DFT results

According to PBEsol on HSE06 geometries, a Ti–vacancy defect pair (Ti<sub>Mg</sub>–v<sub>Mg</sub>) in MgO [Fm-3m, No. 225] (charge +1, spin 1/2, about Cs symmetry, nucleus: Mg with 6 O at 2.01 to 2.23 Å, 2.23 Å from the atom with the most spin) (remark: HSE06, which gave the structure, may spread the hole too far; the isotropic part lacks core polarization) has a ²⁵Mg isotropic hyperfine coupling constant of 2.73 MHz and an anisotropic ²⁵Mg hyperfine coupling constant b (A∥ = a + 2b) of -0.47 MHz.